Calculated properties

## InAl2As3 (Imm2)
LDA results
B_0: 69 GPa

## HfMo5 (Cmmm), on the lattice of VMo5
HSE06 results
B_0: 326 GPa

## Cs2CdF4 (I4/mmm, no. 139), using the Cs2MnF4 cell parameters
r2SCAN results
B_0: 59 GPa

## FeCo3Pt (P21/m, no. 11)
EAM (force field) results
B_0: 178 GPa

## AuAlSiSe4 (I-4)
r2SCAN results
B_0: 43 GPa

## Ag2MgSnSTe3 (Cc), on the lattice of Ag2CdSnSTe3
r2SCAN results
B_0: 39 GPa

## Lu6MoO12 (R-3, no. 148), using the Sc6MoO12 cell parameters
PBEsol results
B_0: 262 GPa

## YbMn2Sn2 (I4/mmm, no. 139)
MACE-MPA-0 (machine-learned potential) results
remark: not the ground state
B_0: 36 GPa